Simulation summary

With optB88-vdW//rev-vdW-DF2, we obtain for the reaction Ir(MeCp)(cod)* → Ir(cyclo[CCH2CH2CHCHCH2CH2CH])(MeCp)* + H* on Ir(111) precovered with 5.6 CO per nm² (1.61 nm² cell, cod: 1,5-cyclooctadiene) (remark: the same calculation in rev-vdW-DF2 missed its lab check on clean surfaces' barriers) an activation barrier relative to the adsorbed reactant of 0.76 eV.

Calculations on an ordered monolayer of the thiol C7H8S (R-SH → RS* + ½ H2, R = benzyl) on bare Ta(110) (3.72 molecules per nm², 2 per cell) with optB88-vdW on rev-vdW-DF2 geometries (remark: not checked against measurements; a ring has leant over, and binds through its carbons) yield a ΔE_rxn per molecule (vs uncoated surface + gas, negative if favourable) of -3.38 eV.

Calculations on a hafnium–hydrogen defect pair (Hf_Y–H_i) in cubic Y2O3 [Ia-3, #206] (ground-state structure at each charge state q) with hybrid DFT (HSE06) (remark: the pair may not be bound; not checked against measurements) yield an E_f(strained) − E_f(unstrained) for q = +2 at EF = E_VBM, hydrostatic ΔV/V0 = -1.5% of -44 meV, an E_f(strained) − E_f(unstrained) for q = +2 at EF = E_VBM, hydrostatic ΔV/V0 = +1.5% of 40 meV, a formation energy relative to the unstrained crystal at -2% biaxial strain in the (001) plane, most stable orientation, defect charge +2, Fermi energy at the valence band edge of -36 meV, a formation energy relative to the unstrained crystal at +2% biaxial strain in the (001) plane, most stable orientation, defect charge +2, Fermi energy at the valence band edge of 144 meV, an E_form(ε = -1%) − E_form(ε = 0), uniaxial σ ∥ [110], q = +2, EF = EV, lowest-energy orientation of -26 meV and an E_form(ε = +1%) − E_form(ε = 0), uniaxial σ ∥ [110], q = +2, EF = EV, lowest-energy orientation of 6 meV.

With HSE06 ΔSCF on r2SCAN+rVV10 geometries, we obtain for a C atom (in a molecule with no bond to the surface; bonded to H, 2 C and Ru; C-C 1.41 to 1.42 Å, C-Ru 2.21 Å; one of 6 alike) of intact adsorbed (benzene)(1,3-cyclohexadiene)ruthenium on hydroxylated α-Al2O3(0001), with 15.3 bridging OH per nm² (coverage 0.73 per nm²) (remark: not checked against measurements) a core-level C 1s binding-energy shift (relative to C bonded to H, 2 C and Ru in gaseous Ru(C6H6)(chd), a mean over 6 such atoms) of -0.92 eV.

With DFT (r2SCAN), we obtain for (111) cleavage of cubic BN [F-43m, #216] (fracture surfaces ending in B and N layers respectively, originally 1.56 Å apart) an unrelaxed E_sep (opening δ = 1.05 Å) of 8.656 J/m², an unrelaxed E_sep (opening δ = 1.4 Å) of 10.563 J/m², an unrelaxed E_sep (opening δ = 1.9 Å) of 11.970 J/m², an unrelaxed E_sep (opening δ = 2.6 Å) of 12.854 J/m² and an unrelaxed E_sep (opening δ = 3.6 Å) of 13.136 J/m².

With PBE0-D3(BJ)//ωB97X-D3(BJ), we obtain for the gas-phase abstraction MoH2(EtCp)2 + H → MoH(EtCp)2 + H2 (remark: the same calculation in ωB97M-V missed its lab check on transition metals' reaction enthalpies) a 298 K reaction enthalpy of -144.5 kJ mol⁻¹.

Calculations on Hf0.5Zr0.5O2 in the tetragonal P42/nmc phase with 12.5% lanthanum and 6.25% molybdenum substitution on the cation sublattice (fully relaxed, single Hf13Zr13La4Mo2O64 SQS) with r2SCAN+rVV10 (remark: the tetragonal cell is distorted, and is tetragonal only on average) yield an effective coordination number of molybdenum of 4.5, an average bond length lav of Mo of 1.836 Å, an effective coordination number of oxygen of 3.0 and an average bond length lav of O of 2.117 Å.

Calculations on interstitial argon in cassiterite (SnO2) (most stable configuration on the diffusion path) with DFT (r2SCAN) (remark: not checked against measurements) yield a relaxation volume in charge state 0 of 13.4 Å^3.